At the DFT-HSE06 level, interstitial lanthanum diffusion in cubic Y<sub>2</sub>O<sub>3</sub> (path: the lowest for long-range travel, charge +3) (remark: not checked against measurements) shows an E<sub>mig</sub> of 1.92 eV, a volume of migration, defined as +∂E<sub>m</sub>/∂p of 7.1 Å^3, a lowest slope of migration energy vs. tensile biaxial strain in the (001) plane among hop orientations of -188 meV/%, a highest slope of migration energy vs. tensile biaxial strain in the (001) plane among hop orientations of 4 meV/%, a smallest signed change in migration barrier per unit tensile strain over all orientations, uniaxial stress along [110] of -102 meV/% and a maximum strain derivative of the migration barrier over orientations, uniaxial stress along [110] (tensile strain positive) of 23 meV/%.
At the RPBE on r2SCAN geometries level, interstitial zinc diffusion in Ni2 Si1 (space group No. 62) (b is the shortest and c the longest lattice vector) (remark: not checked against measurements) shows a diffusion barrier along [010] of 0.75 eV, a 3D migration barrier of 1.04 eV, a formation energy of the highest transition state for Zn migration, referenced to bulk Zn of 4.23 eV, a relative energy of the true interstitial configuration, referenced to the most stable configuration with the atom on a host site of 0.58 eV and a diffusion barrier between interstitial sites, excluding paths that rest on a host atom's site of 0.48 eV.
At the RPBE on r2SCAN geometries level, Rh migration by the interstitial mechanism in IrSi (space group Pnma) (axes b < a < c) (remark: not checked against measurements) shows a diffusion barrier along [010] of 1.58 eV, a 3D migration barrier of 2.34 eV, a formation energy of the highest transition state for Rh migration, referenced to bulk Rh of 3.16 eV, a relative energy of the true interstitial configuration, referenced to the most stable configuration with the atom on a host site of 0.08 eV and a diffusion barrier between interstitial sites, excluding paths that rest on a host atom's site of 1.99 eV.
At the optB86b-vdW on r2SCAN geometries level, vacancy-mediated yttrium diffusion in N1 V2 (space group No. 162) (replacing vanadium, with a vanadium-site vacancy as its partner) (remark: not checked against measurements; activation energies built on it missed their lab check) shows a diffusion barrier along [001] of 3.31 eV, an upper bound on the migration barrier for three-dimensional diffusion of 3.40 eV and a peak energy of the highest impurity–vacancy exchange step, measured from the most strongly bound impurity–vacancy pair of 1.67 eV.
At the RPBE on r2SCAN geometries level, Fe migration by the interstitial mechanism in WN (space group Pm-3m) (remark: not checked against measurements; a lower path may be missing) shows a 3D migration barrier of 6.31 eV and a formation energy of the highest transition state for Fe migration, referenced to bulk Fe of 7.08 eV.
At the RPBE on r2SCAN geometries level, vacancy-mediated palladium diffusion in Al1 C1 Ta2 (space group No. 194) (Al-site substitutional–vacancy pair, vacancy also on the Al site) (remark: not checked against measurements; activation energies built on it missed their lab check) shows a barrier to migration parallel to the (001) plane of 0.66 eV and a peak energy of the highest impurity–vacancy exchange step, measured from the most strongly bound impurity–vacancy pair of 0.66 eV.
According to DFT-r2SCAN, diffusion of the pair of substitutional Co and a vacancy on Rh sites along the Σ3 (111)[1-10] symmetric tilt grain boundary in CsCl-type RhAl (remark: not checked against measurements; a path might leave an antisite behind; may depend on the cell's width) has a migration energy barrier in the [1-10] direction of 2.28 eV, a migration energy barrier in the [11-2] direction of 2.28 eV, an excess migration barrier over bulk for the easiest direction of -1.35 eV and a migration barrier in the easiest direction minus the bulk's, plus the segregation energy of -1.55 eV.
At the DFT-r2SCAN level, vacancy-mediated iron diffusion in C1 N1 Ti2 (space group No. 141) (ordered compound, not a random alloy, X_Ti–V_Ti pair (X = migrating atom)) (remark: not checked against measurements; activation energies built on it missed their lab check) shows a 3D migration barrier of 3.78 eV and a peak energy of the highest impurity–vacancy exchange step, measured from the most strongly bound impurity–vacancy pair of 2.18 eV.
At the DFT-PBEsol level, diffusion of the Cd<sub>Zn</sub>-Vac<sub>Zn</sub> complex in B4 ZnO (path: the lowest for long-range travel, charge -2) (remark: not checked against measurements) shows an E<sub>mig</sub> of 1.03 eV.
At the optB86b-vdW on r2SCAN geometries level, vacancy-mediated iron diffusion in C1 Zr1 (space group No. 225) (Zr-site substitutional–vacancy pair, vacancy also on the Zr site) (remark: not checked against measurements; a lower path may be missing; activation energies built on it missed their lab check) shows a 3D migration barrier of 4.22 eV and a peak energy of the highest impurity–vacancy exchange step, measured from the most strongly bound impurity–vacancy pair of 4.11 eV.
According to DFT-r2SCAN, vacancy-mediated scandium diffusion in Al1 Os1 (space group No. 221) (starting from an Sc_Os–V_Os pair, whose minimum-energy arrangement puts Sc on the Al sublattice) (remark: not checked against measurements; an upper bound; activation energies built on it missed their lab check) has a 3D migration barrier of 2.87 eV and a peak energy of the highest impurity–vacancy exchange step, measured from the most strongly bound impurity–vacancy pair of 1.68 eV.
At the DFT-r2SCAN level, vacancy-mediated magnesium diffusion in Si2 Zr1 (space group No. 63) (Si-site substitution with a V_Si partner, c < a < b setting) (remark: not checked against measurements; activation energies built on it missed their lab check) shows a diffusion barrier along [001] of 1.21 eV, an upper estimate of the hopping barrier for two-dimensional migration within the (010) plane of 1.24 eV, an upper bound on the migration barrier for three-dimensional diffusion of 2.15 eV and a peak energy of the highest impurity–vacancy exchange step, measured from the most strongly bound impurity–vacancy pair of 0.44 eV.
At the optB86b-vdW on r2SCAN geometries level, vacancy-mediated niobium diffusion in Si2 W1 (space group No. 139) (W-site substitutional–vacancy pair, vacancy also on the W site) (remark: not checked against measurements; a structure wasn't relaxed in its final electronic state; an upper bound; activation energies built on it missed their lab check) shows a barrier to migration parallel to the (001) plane of 6.56 eV, an upper bound on the migration barrier for three-dimensional diffusion of 9.40 eV and a peak energy of the highest impurity–vacancy exchange step, measured from the most strongly bound impurity–vacancy pair of 6.02 eV.
At the RPBE on r2SCAN geometries level, vacancy-mediated rhodium diffusion in C1 Mo1 (space group No. 187) (Mo-site substitutional–vacancy pair, vacancy also on the Mo site) (remark: not checked against measurements; activation energies built on it missed their lab check) shows a barrier to migration parallel to the (001) plane of 3.19 eV, an upper bound on the migration barrier for three-dimensional diffusion of 3.33 eV and a peak energy of the highest impurity–vacancy exchange step, measured from the most strongly bound impurity–vacancy pair of 3.19 eV.
At the DFT-r2SCAN level, Re migration by the vacancy mechanism in V2AlC (space group P63/mmc) (on Al's site, paired with a vacancy of Al) (remark: not checked against measurements; activation energies built on it missed their lab check) shows a barrier to migration parallel to the (001) plane of 1.51 eV and a peak energy of the highest impurity–vacancy exchange step, measured from the most strongly bound impurity–vacancy pair of 1.51 eV.
According to DFT-HSE06, interstitial bromine diffusion in alpha-quartz GeO<sub>2</sub> (space group No. 152) (path: the lowest for long-range travel along one line, charge -1) (remark: not checked against measurements) has an E<sub>mig</sub> of 0.09 eV.
According to DFT-r2SCAN, diffusion of the pair of substitutional Cl and a vacancy on Ni sites along the (101) twin boundary in MnP-type NiSi (remark: not checked against measurements; a lower path may exist) has a migration energy barrier in the [-101] direction of 2.43 eV.
At the RPBE level, substitutional Zr–V_Al pair diffusion along the Σ3 (112)[1-10] symmetric tilt grain boundary in CsCl-type IrAl (remark: not checked against measurements) shows a migration energy barrier in the [1-10] direction of 2.91 eV, a migration energy barrier in the [11-1] direction of 3.65 eV, an excess migration barrier over bulk for the easiest direction of -0.11 eV and a migration barrier in the easiest direction minus the bulk's, plus the segregation energy of -0.78 eV.
According to DFT-PBEsol, interstitial boron diffusion in hexagonal La<sub>2</sub>O<sub>3</sub> (path: the lowest for long-range travel within one plane, charge -1) (remark: a change of spin could lower the barrier; not checked against measurements) has an E<sub>mig</sub> of 1.12 eV.
According to RPBE on r2SCAN geometries, interstitial rhenium diffusion in N3 Ta4 (space group No. 139) (defect rock salt, vacancies ordered) (remark: not checked against measurements) has a 3D migration barrier of 2.49 eV and a formation energy of the highest transition state for Re migration, referenced to bulk Re of 10.37 eV.
At the PBEsol on r2SCAN geometries level, vacancy-mediated cadmium diffusion in Ru1 Si1 (space group No. 221) (Si-site substitutional–vacancy pair, vacancy also on the Si site) (remark: not checked against measurements; activation energies built on it missed their lab check) shows a 3D migration barrier of 2.21 eV and a peak energy of the highest impurity–vacancy exchange step, measured from the most strongly bound impurity–vacancy pair of 2.21 eV.
According to DFT-r2SCAN, Be migration by the interstitial mechanism in NbSi2 (space group P6222) (remark: not checked against measurements) has a diffusion barrier along [100] of 1.70 eV, a 3D migration barrier of 2.02 eV and a formation energy of the highest transition state for Be migration, referenced to bulk Be of 2.98 eV.
At the DFT-HSE06 level, interstitial silver diffusion in zinc-blende AlAs (path: the lowest for long-range travel, charge +1) (remark: not checked against measurements) shows an E<sub>mig</sub> of 0.33 eV.
At the optB86b-vdW on r2SCAN geometries level, Ge migration by the interstitial mechanism in Nb2N (space group P-31m) (remark: not checked against measurements; a lower, disordered structure isn't counted) shows a barrier to migration parallel to the (001) plane of 1.82 eV, a 3D migration barrier of 2.96 eV, a formation energy of the highest transition state for Ge migration, referenced to bulk Ge of 5.88 eV, a relative energy of the true interstitial configuration, referenced to the most stable configuration with the atom on a host site of 0.56 eV and a diffusion barrier between interstitial sites, excluding paths that rest on a host atom's site of 1.26 eV.
According to PBEsol on r2SCAN geometries, interstitial iridium diffusion in N1 V1 (space group No. 187) (remark: not checked against measurements; a lower path may be missing) has a diffusion barrier along [001] of 0.99 eV, an upper bound on the migration barrier for three-dimensional diffusion of 1.31 eV and a formation energy of the highest transition state for Ir migration, referenced to bulk Ir of 14.48 eV.
According to RPBE, diffusion of the pair of substitutional P and a vacancy on Ni sites along the Σ7 (321)[-111] symmetric tilt grain boundary in CsCl-type NiAl (remark: not checked against measurements) has a migration energy barrier in the [-111] direction of 1.64 eV and a migration energy barrier in the [1-45] direction of 1.64 eV.
According to RPBE on r2SCAN geometries, vacancy-mediated molybdenum self-diffusion in Al1 Mo3 (space group No. 223) (diffusion of the material's own atoms) (remark: not checked against measurements; an upper bound; activation energies built on it missed their lab check) has a 3D migration barrier of 3.25 eV.
At the DFT-r2SCAN level, vacancy-mediated iridium diffusion in Si2 Ta1 (space group No. 180) (Ta-site substitutional–vacancy pair, vacancy also on the Ta site) (remark: not checked against measurements; an upper bound; a lower path may be missing; activation energies built on it missed their lab check) shows a 3D migration barrier of 6.01 eV and a peak energy of the highest impurity–vacancy exchange step, measured from the most strongly bound impurity–vacancy pair of 4.46 eV.
According to DFT-r2SCAN, vacancy-mediated zirconium diffusion in Al1 Ru1 (space group No. 221) (starting from an Zr_Ru–V_Ru pair, whose minimum-energy arrangement puts Zr on the Al sublattice) (remark: not checked against measurements; an upper bound; activation energies built on it missed their lab check) has a 3D migration barrier of 2.52 eV and a peak energy of the highest impurity–vacancy exchange step, measured from the most strongly bound impurity–vacancy pair of 1.69 eV.
At the DFT-r2SCAN level, diffusion of the Si self-interstitial along the coincidence interface of Si-terminated NiSi2(111) with Ta-terminated WC-type TaN(0001) (surface cell ratio 7:12, misorientation 10.9°, ε1 = -1% and ε2 = -1% in TaN) (remark: this method missed its lab check; an idealized interface; a path might leave an antisite behind) shows a migration energy barrier in the [-101] direction of 1.89 eV and a migration energy barrier in the [1-21] direction of 1.89 eV.
At the PBEsol on r2SCAN geometries level, vacancy-mediated yttrium diffusion in Al1 C1 Ti2 (space group No. 194) (Al-site substitutional–vacancy pair, vacancy also on the Al site) (remark: not checked against measurements; activation energies built on it missed their lab check) shows a barrier to migration parallel to the (001) plane of 0.84 eV and a peak energy of the highest impurity–vacancy exchange step, measured from the most strongly bound impurity–vacancy pair of 0.37 eV.
According to HSE06 on r2SCAN geometries, Mo migration by the vacancy mechanism in NbB2 (space group P6/mmm) (on Nb's site, paired with a vacancy of Nb) (remark: not checked against measurements; a hybrid on so coarse a k-mesh is unreliable in a metal; activation energies built on it missed their lab check) has a barrier to migration parallel to the (001) plane of 5.64 eV.